Relaxed structures from a DFT study of interstitial Cu at the As core of the 90° Shockley partial in AlAs (F-43m)

They can include metastable forms and reference structures, such as a clean host or a free molecule. Learned potentials proposed many of the starting structures, and made any amorphous part.

The defect in the dipole's cell (Al288As288Cu, charge -1), relaxed in r2SCAN:
577
Lattice="19.6482 -19.728 0.0167 22.0094 19.728 -0.0284 0 0 16.0645" pbc="T T T"
As 20.457 -16.852 0.036
Al 22.753 -16.021 0.03
As 22.647 -13.56 0.019
As 15.691 -13.548 0.024
Al 18.018 -12.727 0.023
Al 24.935 -12.701 0.007
As 10.99 -10.263 0.028
As 17.979 -10.263 0.016
As 24.901 -10.252 0.005
Al 13.323 -9.421 0.008
Al 20.302 -9.446 0.013
As 20.329 -6.984 0.011
As 27.224 -7.008 0.002
Al 22.649 -6.16 0.006
Al 29.535 -6.225 0.019
Al 8.607 -6.125 0.024
Al 15.707 -6.141 0.007
As 29.595 -3.764 0.007
As 36.268 -3.779 0.005
As 8.514 -3.669 0.027
As 15.834 -3.685 0.002
As 22.766 -3.698 0.004
Al 3.819 -2.871 0.029
Al 18.19 -2.86 0.007
As 18.557 -0.417 0.001
Al 7.937 0.401 0.049
Al 20.87 0.435 -0.007
As 35.496 2.839 0.028
As 21.204 2.885 -0.004
Al 37.818 3.718 0.012
Al 16.696 3.774 0
As 30.662 6.106 0.018
As 16.758 6.218 0.004
As 23.646 6.174 -0.004
Al 19.056 7.017 0.001
Al 25.982 6.976 -0.006
Al 32.995 6.975 0.007
As 12.16 9.42 -0.01
As 26.006 9.442 -0.001
As 19.064 9.471 0.009
Al 14.458 10.227 0.023
Al 21.369 10.285 0.002
Al 28.335 10.263 0
As 21.321 12.745 0.007
As 28.301 12.732 -0.004
Al 16.713 13.501 0.005
Al 23.632 13.561 0.002
As 23.516 16.02 0.002
Al 18.881 16.838 0.001
As 3.468 -0.421 0.102
Al 1.143 0.42 0.064
Al 30.644 3.62 0.056
As 14.425 12.671 0.061
Al 31.912 -3.023 0.191
Al 13.975 0.624 0.254
As 32.473 -0.615 0.695
Al 11.653 0.61 1.366
As 34.747 -0.603 1.801
As 12.25 -3.572 1.866
As 28.802 -0.483 1.9
Al 24.341 0.428 1.939
As 10.979 2.936 1.928
As 16.996 -16.839 2.036
Al 19.307 -16.011 2.038
As 19.184 -13.553 2.028
As 26.076 -13.528 1.998
Al 14.484 -12.755 2.03
Al 21.496 -12.734 2.023
As 14.475 -10.273 2.022
As 21.453 -10.275 2.017
As 28.34 -10.282 1.999
Al 30.655 -9.53 2.009
Al 9.829 -9.396 2.037
Al 16.812 -9.442 2.025
Al 23.76 -9.449 2.015
As 30.638 -7.1 2.012
As 16.846 -6.973 2.027
As 23.78 -6.993 2.01
As 9.838 -6.904 2.029
Al 19.183 -6.155 2.019
Al 26.09 -6.188 2.004
Al 12.186 -6.055 1.96
As 5.034 -3.68 2.042
As 19.309 -3.691 2.023
As 26.177 -3.727 1.993
Al 35.133 -3.035 2.031
Al 21.647 -2.856 2.006
Al 28.487 -2.944 2
Al 14.69 -2.808 1.992
As 21.991 -0.405 1.993
Al 17.532 0.424 2.038
Al 39.316 0.432 2.014
As 4.244 2.867 2.015
As 17.776 2.886 2.01
As 24.699 2.877 1.99
Al 34.202 3.586 2.023
Al 20.082 3.718 2.012
Al 27.071 3.671 1.992
Al 6.505 3.754 1.973
Al 13.245 3.799 1.975
As 27.151 6.143 2.003
As 34.156 6.086 2.008
As 13.306 6.233 2.007
As 20.184 6.179 2.013
Al 8.724 7.007 1.962
Al 15.61 7.002 2.016
Al 22.499 7 2.011
Al 29.494 6.96 2.03
As 15.611 9.446 2.033
As 29.519 9.446 2.015
As 22.525 9.463 2.014
Al 17.905 10.27 2.021
Al 24.847 10.278 2.012
As 17.855 12.726 2.03
As 24.812 12.745 2.012
Al 20.15 13.554 2.017
Al 27.134 13.582 2.011
As 20.027 16.014 2.015
Al 22.32 16.849 2.006
As 21.991 19.305 2.014
Al 32.925 -6.309 2.112
Al 7.358 -2.795 2.072
As 15.262 -0.415 2.069
Al 4.667 0.422 2.08
As 31.768 2.778 2.108
As 32.878 -3.877 2.231
As 7.041 -0.345 2.195
Al 31.039 0.406 2.387
As 11.794 -0.385 3.681
Al 11.197 -2.755 3.936
Al 27.683 0.396 3.87
As 20.462 -16.852 4.039
Al 22.76 -16.024 4.04
As 15.687 -13.559 4.032
As 22.64 -13.568 4.029
Al 18.014 -12.735 4.032
Al 24.938 -12.745 4.021
As 10.993 -10.268 4.038
As 17.98 -10.272 4.027
As 24.885 -10.295 4.019
Al 20.302 -9.452 4.024
Al 27.188 -9.5 4.01
Al 13.317 -9.393 4.02
As 27.174 -7.063 4.013
As 20.332 -6.991 4.02
As 13.331 -6.904 4
Al 29.49 -6.349 4.016
Al 22.647 -6.162 4.015
Al 15.689 -6.115 4.032
Al 8.682 -6.007 4.041
As 29.474 -3.934 3.99
As 22.763 -3.703 4.007
As 15.788 -3.648 4.041
As 8.713 -3.493 4.049
Al 3.793 -2.879 4.039
Al 25.082 -2.882 3.996
Al 18.168 -2.842 4.026
As 3.452 -0.426 4.032
As 25.374 -0.425 3.972
As 38.1 -0.415 3.965
Al 1.132 0.42 4.022
Al 14.089 0.4 4.044
Al 20.9 0.431 4.032
Al 35.709 0.413 3.971
As 28.223 2.823 4.018
As 14.334 2.872 3.97
As 21.221 2.883 4.016
As 35.468 2.865 4.011
As 7.577 3.011 4.007
Al 16.631 3.701 4.011
Al 23.558 3.707 4.012
Al 37.809 3.706 4.001
Al 9.877 3.782 3.959
As 9.868 6.226 3.964
As 16.727 6.162 4.024
As 23.661 6.173 4.015
Al 12.164 7.015 4.01
Al 19.03 6.989 4.021
Al 25.997 6.984 4.02
Al 32.998 6.969 4.018
As 12.153 9.448 4.016
As 19.05 9.449 4.029
As 26.031 9.46 4.018
Al 14.461 10.224 4.049
Al 21.356 10.274 4.023
Al 28.36 10.31 4.023
As 21.309 12.735 4.024
As 28.362 12.799 4.015
Al 16.702 13.525 4.047
Al 23.62 13.554 4.017
As 23.495 16.013 4.013
Al 18.858 16.858 4.014
As 36.249 -3.744 4.082
As 18.56 -0.399 4.084
Al 30.626 3.636 4.097
As 30.655 6.117 4.06
As 14.431 12.66 4.093
Al 31.683 -3.036 4.218
Al 8.058 0.612 4.286
As 31.147 -0.621 4.663
Al 10.376 0.606 5.395
As 28.842 -0.654 5.733
As 10.993 2.938 5.946
As 16.984 -16.841 6.034
Al 19.3 -16.02 6.042
As 19.179 -13.56 6.04
As 26.071 -13.531 6.043
Al 14.53 -12.705 6.04
Al 21.491 -12.744 6.038
As 21.442 -10.285 6.034
As 28.338 -10.287 6.018
As 14.497 -10.237 6.025
Al 23.748 -9.464 6.025
Al 30.648 -9.51 6.039
Al 9.832 -9.396 6.045
Al 16.83 -9.429 6.033
As 30.625 -7.078 6.047
As 16.861 -6.968 6.026
As 23.756 -7.011 6.024
As 9.839 -6.905 6.045
Al 19.194 -6.153 6.027
Al 26.065 -6.226 6.022
Al 12.185 -6.052 6.027
As 26.118 -3.776 6.01
As 5.009 -3.708 6.037
As 19.32 -3.696 6.02
As 12.243 -3.566 6.029
Al 28.432 -3.076 5.992
Al 21.656 -2.863 6.018
Al 7.321 -2.811 6.04
As 22.015 -0.416 6.024
As 34.758 -0.439 6.039
Al 24.336 0.428 6.008
Al 39.307 0.429 5.972
As 4.229 2.871 6.037
As 17.752 2.878 6.024
As 24.706 2.876 6.024
Al 6.5 3.75 6.039
Al 13.278 3.734 5.987
Al 20.071 3.702 6.021
Al 27.08 3.665 6.039
Al 34.302 3.724 6.04
As 27.156 6.14 6.034
As 13.299 6.187 6.006
As 20.179 6.167 6.026
As 34.215 6.185 6.025
Al 8.724 7 5.982
Al 15.598 6.991 6.034
Al 22.496 6.988 6.023
As 22.522 9.452 6.027
As 29.519 9.454 6.037
Al 17.901 10.268 6.038
Al 24.843 10.268 6.026
As 24.802 12.732 6.022
Al 20.148 13.565 6.03
Al 27.122 13.564 6.018
As 20.024 16.028 6.024
Al 22.32 16.857 6.018
As 22.011 19.317 5.996
Al 32.912 -6.264 6.105
Al 35.07 -2.905 6.074
Al 14.654 -2.784 6.068
As 6.757 -0.412 6.113
Al 4.486 0.41 6.075
Al 17.369 0.431 6.078
As 31.977 2.867 6.079
Al 29.495 6.97 6.063
As 15.605 9.441 6.057
As 17.856 12.725 6.051
As 32.848 -3.824 6.185
As 14.985 -0.339 6.191
Al 32.48 0.469 6.388
As 10.226 -0.404 7.691
Al 10.834 -2.783 7.945
As 25.538 -0.431 7.939
Al 27.983 0.339 7.91
As 22.637 -13.569 8.047
As 15.709 -13.53 8.05
Al 24.925 -12.715 8.037
As 17.985 -10.256 8.046
As 24.883 -10.272 8.036
Al 27.193 -9.488 8.025
Al 13.333 -9.409 8.037
Al 20.305 -9.444 8.043
As 20.327 -6.983 8.04
As 27.181 -7.049 8.033
As 13.365 -6.939 8.014
Al 29.486 -6.278 8.048
Al 22.644 -6.163 8.035
Al 15.714 -6.134 8.037
As 29.49 -3.852 8.044
As 15.842 -3.68 8.032
As 22.76 -3.701 8.028
Al 18.2 -2.859 8.035
Al 25.083 -2.872 8.018
As 18.573 -0.417 8.028
As 38.266 -0.406 8.012
Al 20.893 0.427 8.017
Al 35.957 0.449 7.99
As 28.324 2.799 8.013
As 7.639 2.877 8.02
As 21.21 2.88 8.03
As 35.521 2.896 8.037
As 14.414 3.023 8.021
Al 23.55 3.703 8.029
Al 37.842 3.734 8.024
Al 9.893 3.769 7.958
Al 16.696 3.772 8.035
As 9.863 6.212 7.987
As 16.759 6.215 8.041
As 23.65 6.166 8.034
Al 12.168 6.992 8.014
Al 19.056 7.017 8.035
Al 25.986 6.969 8.039
Al 33.014 6.995 8.037
As 12.156 9.431 8.023
As 26.009 9.438 8.037
As 19.066 9.471 8.042
Al 21.369 10.29 8.034
Al 28.336 10.266 8.048
As 21.321 12.75 8.035
As 28.302 12.735 8.035
Al 23.631 13.566 8.03
As 23.513 16.025 8.023
Al 18.862 16.857 8.034
As 20.445 -16.855 8.056
Al 22.743 -16.029 8.056
Al 18.03 -12.719 8.05
As 10.997 -10.247 8.057
Al 8.609 -6.125 8.057
As 8.516 -3.669 8.06
As 36.233 -3.723 8.072
Al 3.816 -2.867 8.054
As 3.452 -0.419 8.117
Al 1.12 0.417 8.06
Al 7.937 0.402 8.08
Al 30.73 3.602 8.078
As 30.689 6.098 8.061
Al 14.449 10.253 8.061
As 14.408 12.705 8.102
Al 16.692 13.544 8.051
Al 31.734 -2.938 8.181
As 31.328 -0.522 8.269
Al 13.975 0.626 8.288
Al 11.653 0.612 9.4
As 12.253 -3.572 9.899
Al 32.794 0.515 9.892
As 26.076 -13.528 10.03
As 28.343 -10.277 10.032
Al 23.743 -9.476 10.049
Al 30.658 -9.509 10.045
As 30.638 -7.076 10.048
As 23.738 -7.03 10.046
Al 26.042 -6.252 10.042
Al 12.188 -6.054 9.992
As 26.067 -3.817 10.037
Al 28.354 -3.062 10.043
Al 21.655 -2.855 10.038
Al 14.694 -2.808 10.023
As 28.499 -0.661 10.029
As 22.01 -0.407 10.021
Al 24.374 0.408 9.964
Al 39.358 0.446 10.033
As 4.238 2.868 10.044
As 10.978 2.939 9.961
As 17.776 2.881 10.041
As 24.725 2.861 10.022
Al 27.112 3.636 10.022
Al 20.082 3.712 10.041
Al 6.501 3.754 10.005
Al 13.243 3.803 10.007
As 27.167 6.118 10.035
As 13.303 6.239 10.04
As 20.185 6.174 10.042
As 34.233 6.21 10.044
Al 8.725 7.012 9.995
Al 15.607 7.009 10.047
Al 22.498 6.999 10.04
As 22.526 9.463 10.043
Al 17.904 10.277 10.048
Al 24.846 10.283 10.042
As 24.811 12.75 10.041
Al 20.151 13.562 10.043
Al 27.133 13.587 10.044
As 20.032 16.021 10.035
Al 22.325 16.851 10.03
As 22.019 19.308 10.033
As 16.995 -16.829 10.067
Al 19.307 -16.013 10.067
As 19.184 -13.555 10.059
Al 14.548 -12.689 10.064
Al 21.493 -12.744 10.056
As 21.439 -10.289 10.051
As 14.504 -10.223 10.054
Al 9.831 -9.398 10.072
Al 16.836 -9.415 10.057
As 16.857 -6.952 10.059
As 9.839 -6.905 10.063
Al 32.904 -6.195 10.124
Al 19.192 -6.145 10.052
As 5.032 -3.675 10.07
As 19.317 -3.685 10.055
Al 35.095 -2.912 10.092
Al 7.356 -2.793 10.102
As 15.267 -0.415 10.099
As 34.99 -0.435 10.057
Al 4.656 0.422 10.1
Al 17.539 0.42 10.066
As 32.042 2.863 10.087
Al 34.356 3.758 10.06
Al 29.515 6.93 10.072
As 29.527 9.426 10.053
As 15.609 9.455 10.06
As 17.857 12.733 10.051
As 32.823 -3.729 10.215
As 7.034 -0.344 10.222
Cu 30.714 -0.331 10.584
As 11.795 -0.385 11.713
Al 27.187 -9.507 12.045
As 27.169 -7.074 12.05
As 13.332 -6.9 12.034
As 29.45 -3.943 12.038
Al 25.061 -2.894 12.049
Al 11.197 -2.756 11.968
As 25.323 -0.437 12.046
Al 27.638 0.366 11.996
As 28.27 2.781 12.042
As 14.333 2.871 12
As 21.222 2.88 12.044
As 7.575 3.013 12.039
Al 16.629 3.7 12.04
Al 23.56 3.702 12.028
Al 9.875 3.786 11.991
As 9.868 6.231 11.998
As 23.662 6.17 12.04
Al 12.165 7.023 12.042
Al 19.03 6.986 12.047
Al 25.997 6.984 12.034
As 12.154 9.46 12.049
As 26.031 9.461 12.043
Al 21.357 10.275 12.049
Al 28.363 10.306 12.049
As 21.312 12.736 12.049
As 28.362 12.797 12.045
Al 23.621 13.557 12.046
As 23.498 16.016 12.041
Al 18.892 16.862 12.05
As 20.455 -16.851 12.076
Al 22.756 -16.027 12.074
As 22.639 -13.571 12.064
As 15.716 -13.528 12.072
Al 18.036 -12.718 12.07
Al 24.937 -12.75 12.055
As 10.995 -10.266 12.076
As 17.989 -10.259 12.063
As 24.883 -10.301 12.054
Al 13.32 -9.388 12.057
Al 20.307 -9.448 12.061
As 20.328 -6.989 12.058
Al 29.484 -6.348 12.061
Al 22.641 -6.167 12.055
Al 15.691 -6.111 12.066
Al 8.681 -6.008 12.074
As 22.745 -3.709 12.054
As 36.275 -3.732 12.074
As 15.79 -3.646 12.074
As 8.711 -3.492 12.081
Al 3.795 -2.876 12.07
Al 18.171 -2.842 12.059
As 3.459 -0.423 12.064
As 18.564 -0.4 12.114
As 38.297 -0.4 12.062
Al 1.143 0.423 12.055
Al 14.09 0.399 12.073
Al 20.906 0.427 12.057
Al 35.999 0.487 12.054
As 35.532 2.917 12.075
Al 30.719 3.498 12.113
Al 37.853 3.742 12.057
As 30.691 6.026 12.075
As 16.727 6.162 12.05
Al 33.007 6.97 12.057
As 19.052 9.445 12.051
Al 14.456 10.254 12.064
As 14.427 12.7 12.084
Al 16.71 13.538 12.063
Al 31.652 -3.017 12.274
Al 8.053 0.613 12.315
As 31.141 -0.633 12.82
Al 10.373 0.605 13.424
As 28.834 -0.64 13.863
Al 28.435 -3.051 14.037
As 34.857 -0.453 13.976
As 10.991 2.937 13.976
As 24.699 2.882 14.044
Al 13.277 3.733 14.017
Al 20.07 3.703 14.046
Al 27.072 3.681 14.017
As 27.152 6.15 14.046
As 13.299 6.185 14.035
Al 8.725 7.003 14.018
Al 22.495 6.989 14.047
Al 27.121 13.565 14.047
As 16.998 -16.835 14.098
Al 19.311 -16.013 14.091
As 19.187 -13.554 14.081
As 26.073 -13.529 14.078
Al 14.528 -12.708 14.075
Al 21.497 -12.74 14.075
As 21.447 -10.281 14.07
As 28.342 -10.282 14.054
As 14.495 -10.24 14.061
Al 23.753 -9.461 14.06
Al 30.652 -9.504 14.078
Al 9.829 -9.401 14.079
Al 16.828 -9.43 14.069
As 30.641 -7.071 14.083
As 16.858 -6.97 14.062
As 23.761 -7.009 14.062
As 9.837 -6.909 14.078
Al 32.939 -6.282 14.129
Al 19.19 -6.155 14.065
Al 26.071 -6.224 14.058
Al 12.183 -6.055 14.062
As 26.128 -3.778 14.058
As 5.008 -3.707 14.069
As 19.312 -3.697 14.06
As 12.241 -3.568 14.062
Al 21.646 -2.864 14.062
Al 35.124 -2.922 14.073
Al 7.32 -2.811 14.072
Al 14.653 -2.785 14.101
As 6.756 -0.411 14.147
As 21.986 -0.416 14.072
Al 4.485 0.41 14.114
Al 17.368 0.431 14.107
Al 24.295 0.438 14.053
Al 39.405 0.443 14.063
As 4.228 2.872 14.072
As 17.751 2.878 14.053
Al 34.316 3.712 14.094
Al 6.5 3.751 14.073
As 20.178 6.167 14.054
As 34.213 6.175 14.067
Al 29.504 6.942 14.055
Al 15.597 6.994 14.056
As 15.604 9.446 14.069
As 29.522 9.434 14.055
As 22.52 9.453 14.055
Al 17.905 10.259 14.059
Al 24.841 10.269 14.051
As 17.866 12.712 14.06
As 24.8 12.733 14.052
Al 20.157 13.556 14.061
As 20.044 16.017 14.057
Al 22.337 16.853 14.058
As 22.079 19.316 14.062
As 32.903 -3.846 14.185
As 14.984 -0.34 14.222
As 31.99 2.818 14.178
Al 32.608 0.433 14.459
As 10.226 -0.404 15.721
Al 27.88 0.404 15.925
As 13.359 -6.948 16.049
Al 10.832 -2.783 15.977
As 25.5 -0.419 15.993
As 38.273 -0.424 16.049
Al 35.957 0.395 15.974
As 28.247 2.845 16.023
Al 23.542 3.714 16.05
Al 9.894 3.766 15.99
As 9.864 6.208 16.02
Al 12.169 6.982 16.045
Al 27.212 -9.46 16.061
Al 25.088 -2.868 16.054
As 7.639 2.876 16.053
As 14.414 3.021 16.052
